crystal	system	theory	remark	work function [eV]
MgTiCuIn	(110)-oriented film, about 11 Å thick, with Al for the outermost In	HSEsol	doubtful	4.0